First-principles data

DFT (LDA) run on Pt2B (space group Pnnm) finished: E_form = -0.24 eV atom⁻¹
r²SCAN+D3(BJ)-ATM run on I2 Se2 Ti1 (space group #12) finished: E_form = -0.93 eV atom⁻¹
RPA@r²SCAN run on Ga2 Zn3 (space group #164) (remark: doubtful: it includes the strain energy of another functional's geometry) finished: E_form = 0.14 eV atom⁻¹
DFT-HSE06 run on Al1 Ba1 Ga2 Si1 (space group #107) finished: E_form = -0.35 eV atom⁻¹
rVV10 run on GaScSeTe2 (space group R-3m) finished: E_form = -0.74 eV atom⁻¹
DFT-PBEsol run on Mg2 S1 Te4 Zn3 (space group #160) finished: E_form = -0.58 eV atom⁻¹
DFT-HSE06 run on Cs2CdCl2Br2 (space group I4/mmm) finished: E_form = -1.70 eV atom⁻¹
DFT-PBEsol run on CsLiSe (space group P-6m2) finished: E_form = -1.15 eV atom⁻¹
vdW-DF-cx run on Sr2AuCu (space group R3m) finished: E_form = -0.30 eV atom⁻¹
vdW-DF3-opt2 run on Ag1 Ga2 Na1 S4 (space group #82) finished: E_form = -0.80 eV atom⁻¹
PBEsol+D3(BJ) run on Al4PAs3 (space group P-4m2) finished: E_form = -0.39 eV atom⁻¹
vdW-DF-C09 run on Ga1 Mg1 Ru1 (space group #47) finished: E_form = -0.15 eV atom⁻¹
DFT-r2SCAN run on Al5 In2 Sb7 (space group #160) finished: E_form = -0.25 eV atom⁻¹
PET-OMAD-S (machine-learned potential) run on K1 Rh1 Se2 (space group #166) finished: E_form = -0.72 eV atom⁻¹
DFT-HSE06 run on Br6 Ir1 K2 Li1 (space group #164) (remark: doubtful: it includes the strain energy of another functional's geometry) finished: E_form = -1.33 eV atom⁻¹
SevenNet-l3i5+D3(BJ) (machine-learned potential) run on AgBiOSe (space group P4/nmm) finished: E_form = -0.70 eV atom⁻¹
DFT (LDA) run on PbSn3Se4 (space group Cmmm) (remark: doubtful: it includes the strain energy of another functional's geometry) finished: E_form = -0.44 eV atom⁻¹
r²SCAN-L run on Mg3HgS4 (space group Cmmm) finished: E_form = -1.17 eV atom⁻¹
DFT (LDA) run on Pd7 Sb1 (space group #225) finished: E_form = -0.23 eV atom⁻¹
rSCAN run on Ga1 In1 Pt10 (space group #12) (remark: doubtful: it includes the strain energy of another functional's geometry) finished: E_form = -0.28 eV atom⁻¹
DFT-PBEsol run on Bi2 Br1 O4 Sm1 (space group #123) finished: E_form = -1.93 eV atom⁻¹
DFT-HSE06 run on Cd1 Mg1 S2 (space group #166) finished: E_form = -0.89 eV atom⁻¹
DFT-PBEsol run on Pt1 Si2 Zr2 (space group #127) finished: E_form = -1.10 eV atom⁻¹
DFT-HSE06 run on Ba1 Ca1 O1 S1 (space group #186) finished: E_form = -2.45 eV atom⁻¹
RPA@r²SCAN run on F1 Se1 Y1 (space group #186) finished: E_form = -3.04 eV atom⁻¹
SCAN+rVV10 run on O5 S1 Ti3 (space group #157) finished: E_form = -2.98 eV atom⁻¹
DFT (LDA) run on As1 Cd1 P1 Pb1 (space group #24) finished: E_form = 0.10 eV atom⁻¹
SevenNet-l3i5 (machine-learned potential) run on Ge1 Mg2 O4 (space group #227) finished: E_form = -2.33 eV atom⁻¹
DFT (LDA) run on HfNbSi (space group Ima2) (remark: doubtful: it includes the strain energy of another functional's geometry) finished: E_form = -0.70 eV atom⁻¹
r²SCAN+SOC run on Pd2 Y1 Zr1 (space group #38) (remark: doubtful: it includes the strain energy of another functional's geometry) finished: E_form = -0.78 eV atom⁻¹
PET-OMAD-S (machine-learned potential) run on PtAg3 (space group P63/mmc) finished: E_form = 0.04 eV atom⁻¹
DFT-PBEsol run on Au1 Pt1 (space group #129) finished: E_form = 0.03 eV atom⁻¹